{"compound": "Au₂Mg₂Ca", "space_group": "No. 139", "system": "substitutional Cd on the Ca site, 1 out of 5", "method": "r2SCAN meta-GGA", "substitution energy E_sub [eV]": 1.72}
{"compound": "InHf₂N", "space_group": "No. 166", "system": "substitutional B on the N site, 1 out of 7", "method": "DFT-LDA", "remark": "doubtful: it includes the strain energy of another functional's geometry", "substitution energy E_sub [eV]": 2.73}
{"compound": "CuPdSrAsSb", "space_group": "No. 67", "system": "substitutional P on the As site, 1 out of 6", "method": "BEEF-vdW", "remark": "doubtful: it includes the strain energy of another functional's geometry", "substitution energy E_sub [eV]": 0.08}
{"compound": "Mg3Sn2ZnO6", "space_group": "Pm", "system": "Pb substituting for Sn (site 1 of 2), 1 in 4", "method": "rVV10", "substitution energy E_sub [eV]": 0.14}
{"compound": "SiO2", "space_group": "C2/m", "system": "C substituting for O (site 8 of 8), 1 in 24", "method": "SCAN+rVV10", "remark": "doubtful: it includes the strain energy of another functional's geometry", "substitution energy E_sub [eV]": 8.15}
{"compound": "SnCdAg₂Te₄", "space_group": "No. 121", "system": "substitutional Se on the Te site, 1 out of 16", "method": "DFT (PBEsol)", "substitution energy E_sub [eV]": -0.21}
{"compound": "In₄CuAg", "space_group": "No. 66", "system": "substitutional Ni on the Cu site, 1 out of 6", "method": "HSE06 hybrid DFT", "substitution energy E_sub [eV]": -0.29}
{"compound": "ullmannite-type IrSbSe", "system": "substitutional Fe on the Ir site, 1 out of 8", "method": "MACE-MPA-0+D3(BJ) (machine-learned potential)", "substitution energy E_sub [eV]": 1.10}
{"compound": "Ga4Al3P7", "space_group": "R3", "system": "As substituting for P (site 3 of 3), 1 in 21", "method": "HSE06 hybrid DFT", "substitution energy E_sub [eV]": 0.15}
{"compound": "Sr2Pt3Sn", "space_group": "R-3m", "system": "La substituting for Sr, 1 in 8", "method": "r2SCAN meta-GGA", "substitution energy E_sub [eV]": -0.49}
{"compound": "MoTaS₃Se", "space_group": "No. 160", "system": "substitutional As on the Se site, 1 out of 4", "method": "optB88-vdW", "substitution energy E_sub [eV]": 1.45}
{"compound": "SnSSe", "space_group": "No. 186", "system": "substitutional Sb on the S site, 1 out of 8", "method": "r²SCAN+D3(BJ)", "substitution energy E_sub [eV]": 2.12}